(NH4)2Cu2P6O18·8H2O [#2]
functional: r2SCAN+U+rVV10
mean Bader atomic volume of nitrogen: 15.6 Å³
mean Bader atomic volume of hydrogen: 1.9 Å³
mean Bader atomic volume of copper: 9.0 Å³
mean Bader atomic volume of phosphorus: 2.9 Å³
mean Bader atomic volume of oxygen: 16.5 Å³

Ca2Te3O8 [#15]
functional: r²SCAN
mean Bader atomic volume of calcium: 12.2 Å³
mean Bader atomic volume of tellurium: 22.0 Å³
mean Bader atomic volume of oxygen: 17.2 Å³

Fe3PdAs8 [P2/m]
functional: r²SCAN
mean Bader atomic volume of iron: 10.9 Å³
mean Bader atomic volume of palladium: 16.0 Å³
mean Bader atomic volume of arsenic: 18.1 Å³

CsMoO2F3 [#74]
functional: r²SCAN
mean Bader atomic volume of cesium: 36.1 Å³
mean Bader atomic volume of molybdenum: 9.0 Å³
mean Bader atomic volume of oxygen: 19.0 Å³
mean Bader atomic volume of fluorine: 15.1 Å³

NaCuSe [P4/nmm]
functional: r²SCAN
mean Bader atomic volume of sodium: 9.3 Å³
mean Bader atomic volume of copper: 13.8 Å³
mean Bader atomic volume of selenium: 32.9 Å³

V6Rh5Ir [C2/m]
functional: r²SCAN
mean Bader atomic volume of vanadium: 9.7 Å³
mean Bader atomic volume of rhodium: 17.1 Å³
mean Bader atomic volume of iridium: 19.3 Å³

Y3Te2Se [#139]
functional: r2SCAN+rVV10
mean Bader atomic volume of yttrium: 17.1 Å³
mean Bader atomic volume of tellurium: 39.5 Å³
mean Bader atomic volume of selenium: 33.5 Å³

Mg2Au2Sn [#127]
functional: r²SCAN
mean Bader atomic volume of magnesium: 6.0 Å³
mean Bader atomic volume of gold: 29.5 Å³
mean Bader atomic volume of tin: 26.6 Å³

Zr3TaSe8 [#166]
functional: r2SCAN+rVV10
mean Bader atomic volume of zirconium: 13.3 Å³
mean Bader atomic volume of tantalum: 13.6 Å³
mean Bader atomic volume of selenium: 31.0 Å³

LiCe2Ir4Si3 [#115]
functional: r²SCAN
mean Bader atomic volume of lithium: 2.9 Å³
mean Bader atomic volume of cerium: 18.8 Å³
mean Bader atomic volume of iridium: 23.7 Å³
mean Bader atomic volume of silicon: 11.5 Å³

CeMgN2 [#62]
functional: r²SCAN
mean Bader atomic volume of cerium: 16.2 Å³
mean Bader atomic volume of magnesium: 5.1 Å³
mean Bader atomic volume of nitrogen: 15.5 Å³

Sc3Ni2IrSn3 [#189]
functional: r²SCAN
mean Bader atomic volume of scandium: 11.4 Å³
mean Bader atomic volume of nickel: 20.1 Å³
mean Bader atomic volume of iridium: 22.8 Å³
mean Bader atomic volume of tin: 22.4 Å³

Au2TiIn [#225]
functional: r²SCAN
mean Bader atomic volume of gold: 22.6 Å³
mean Bader atomic volume of titanium: 10.9 Å³
mean Bader atomic volume of indium: 16.3 Å³

Ac2AsH2I [#164]
functional: r²SCAN
mean Bader atomic volume of actinium: 25.4 Å³
mean Bader atomic volume of arsenic: 34.0 Å³
mean Bader atomic volume of hydrogen: 10.6 Å³
mean Bader atomic volume of iodine: 42.8 Å³

LaAg2GaAl [#129]
functional: r²SCAN
mean Bader atomic volume of lanthanum: 23.5 Å³
mean Bader atomic volume of silver: 25.5 Å³
mean Bader atomic volume of gallium: 18.7 Å³
mean Bader atomic volume of aluminum: 13.4 Å³

BaCu2GaAl2 [#63]
functional: r²SCAN
mean Bader atomic volume of barium: 26.2 Å³
mean Bader atomic volume of copper: 19.3 Å³
mean Bader atomic volume of gallium: 20.8 Å³
mean Bader atomic volume of aluminum: 14.1 Å³

Cu12ZnAl3 [#123]
functional: r²SCAN
mean Bader atomic volume of copper: 13.3 Å³
mean Bader atomic volume of zinc: 11.7 Å³
mean Bader atomic volume of aluminum: 7.2 Å³

Cs2LiGeBr5 [#36]
functional: r2SCAN+rVV10
mean Bader atomic volume of cesium: 37.8 Å³
mean Bader atomic volume of lithium: 3.9 Å³
mean Bader atomic volume of germanium: 18.6 Å³
mean Bader atomic volume of bromine: 41.7 Å³

CaCu5In [#166]
functional: r²SCAN
mean Bader atomic volume of calcium: 13.0 Å³
mean Bader atomic volume of copper: 14.8 Å³
mean Bader atomic volume of indium: 21.1 Å³

TaMoO4 [#65]
functional: r2SCAN+U
mean Bader atomic volume of tantalum: 9.2 Å³
mean Bader atomic volume of molybdenum: 12.2 Å³
mean Bader atomic volume of oxygen: 12.6 Å³

AlVAsO6 [P42nm]
functional: r2SCAN+U
mean Bader atomic volume of aluminum: 3.2 Å³
mean Bader atomic volume of vanadium: 6.7 Å³
mean Bader atomic volume of arsenic: 5.8 Å³
mean Bader atomic volume of oxygen: 11.2 Å³

ZrPd5In4 [P4/mmm]
functional: r²SCAN
mean Bader atomic volume of zirconium: 13.1 Å³
mean Bader atomic volume of palladium: 19.4 Å³
mean Bader atomic volume of indium: 17.1 Å³

Cs3AgTe2O8 [#164]
functional: r²SCAN
mean Bader atomic volume of cesium: 34.0 Å³
mean Bader atomic volume of silver: 19.3 Å³
mean Bader atomic volume of tellurium: 13.0 Å³
mean Bader atomic volume of oxygen: 18.2 Å³

Mg8AuZn2 [#71]
functional: r²SCAN
mean Bader atomic volume of magnesium: 7.9 Å³
mean Bader atomic volume of gold: 55.7 Å³
mean Bader atomic volume of zinc: 47.7 Å³